trigonal WMoS2Se2 (space group P3m1), under uniaxial strain of +1% in the [11-20] direction
functional: PBE+D3(BJ)
energy relative to the unstrained cell: 1.129 meV/atom
uniaxial stress, positive in tension: 2.011 GPa

tetragonal V2N (space group I41/amd), +1.12% shear deformation between [110] and [001]
functional: MACE-MPA-0 (machine-learned potential)
energy relative to the unstrained cell: 0.238 meV/atom
shear stress: 0.655 GPa

t-Te, under uniaxial strain of +0.75% in the [11-20] direction
functional: PBE+rVV10L
energy relative to the unstrained cell: 0.131 meV/atom
uniaxial stress, positive in tension: 0.186 GPa

monoclinic Ti4MoN5 (space group C2/m), under biaxial strain of -2% in the (001) plane
functional: GFN1-xTB (tight binding)
energy relative to the unstrained cell: 7.977 meV/atom
mean in-plane stress, positive in tension: -6.843 GPa

monoclinic MgSn3Zn2O6 (space group Pm), under biaxial strain of -1.5% in the (001) plane
functional: PBE+D3(BJ)
energy relative to the unstrained cell: 2.576 meV/atom
mean in-plane stress, positive in tension: -1.608 GPa

PtSSe, 2D sheet, in-plane strain: +1.5%, biaxial
functional: r2SCAN meta-GGA
energy relative to the unstrained cell: 5.759 meV/atom
mean in-plane stress, positive in tension: 1.624 N/m

FeCr2O4 (space group Fd-3m), +2% biaxial strain in the (001) plane, other dimensions held
functional: MACE-MPA-0 (machine-learned potential)
energy relative to the unstrained cell: 10.82 meV/atom
mean in-plane stress, positive in tension: 7.500 GPa

orthorhombic WMoO6 (space group Pmm2), under biaxial strain of +1.2% in the (001) plane
functional: PET-OMat-S (machine-learned potential)
energy relative to the unstrained cell: 5.638 meV/atom
mean in-plane stress, positive in tension: 5.213 GPa

cubic Cs2SeBr6 (space group Fm-3m), under uniaxial strain of +2.4% in the [111] direction
functional: DFT (PBE)
energy relative to the unstrained cell: 0.724 meV/atom
uniaxial stress, positive in tension: 0.268 GPa

Pd6GeSi2 (space group P-6), +2% uniaxial strain along [0001], other dimensions held
functional: SCAN
energy relative to the unstrained cell: 3.238 meV/atom
uniaxial stress, positive in tension: 3.728 GPa

rhombohedral LiNO3 (space group R-3c), under uniaxial strain of +2.25% in the [11-20] direction
functional: PET-MAD-S 1.6 (machine-learned potential)
energy relative to the unstrained cell: 1.376 meV/atom
uniaxial stress, positive in tension: 1.952 GPa

monoclinic Ga4PAsSb2 (space group Cm), under biaxial strain of -2% in the (001) plane
functional: DFT (PBE)
energy relative to the unstrained cell: 7.550 meV/atom
mean in-plane stress, positive in tension: -2.278 GPa

tetragonal Sr2MgWO6, under uniaxial strain of +0.5% in the [001] direction
functional: SevenNet-l3i5 (machine-learned potential)
energy relative to the unstrained cell: 0.155 meV/atom
uniaxial stress, positive in tension: 0.754 GPa

CuPt-ordered GaAlAs2, under biaxial strain of +1% in the (0001) plane
functional: PW91
energy relative to the unstrained cell: 2.157 meV/atom
mean in-plane stress, positive in tension: 1.457 GPa

orthorhombic Bi2Se3 (space group Pnma), under biaxial strain of -2% in the (100) plane
functional: GFN1-xTB (tight binding)
energy relative to the unstrained cell: 7.355 meV/atom
mean in-plane stress, positive in tension: -2.392 GPa

hexagonal YSc (space group P-6m2), under uniaxial strain of +0.75% in the [0001] direction
functional: PET-MAD-S 1.6 (machine-learned potential)
energy relative to the unstrained cell: 0.387 meV/atom
uniaxial stress, positive in tension: 0.542 GPa

tetragonal Cs2CrCl4 (space group I4/mmm), under biaxial strain of +2% in the (001) plane
functional: DFT (PBE)
remark: doubtful: it includes the strain energy of another functional's geometry
energy relative to the unstrained cell: -6.463 meV/atom

hexagonal HfTiN2 (space group P-6m2), under biaxial strain of -3% in the (10-10) plane
functional: DFT (PBEsol)
remark: doubtful
energy relative to the unstrained cell: 40.02 meV/atom

monoclinic SnSiO4 (space group C2), under biaxial strain of +3% in the (100) plane
functional: SevenNet-l3i5 (machine-learned potential)
energy relative to the unstrained cell: 5.356 meV/atom
mean in-plane stress, positive in tension: 1.495 GPa

trigonal CdZnSSe (space group P3m1), ε_biax = -2.25% in the (0001) plane, all other strains zero
functional: PET-OMat-S (machine-learned potential)
energy relative to the unstrained cell: 9.402 meV/atom
mean in-plane stress, positive in tension: -2.829 GPa

rhombohedral Ta2NbN3 (space group R32), under biaxial strain of -1.6% in the (10-10) plane
functional: DFT (PBEsol)
energy relative to the unstrained cell: 14.19 meV/atom
mean in-plane stress, positive in tension: -13.37 GPa

Zr2CoNiSi4 (space group Pm), +1.5% biaxial strain in the (001) plane
functional: CHGNet 0.3.0 (machine-learned potential)
energy relative to the unstrained cell: 2.498 meV/atom
mean in-plane stress, positive in tension: 1.642 GPa

BaSrZr2O6 (space group Cmcm), +0.8% biaxial strain in the (001) plane
functional: MACE-MPA-0 (machine-learned potential)
energy relative to the unstrained cell: 1.649 meV/atom
mean in-plane stress, positive in tension: 2.211 GPa

orthorhombic Sr2HfTiO6 (space group Pmm2), +3.6% shear deformation between [001] and [010]
functional: DFT (PBEsol)
energy relative to the unstrained cell: 4.154 meV/atom
shear stress: 2.884 GPa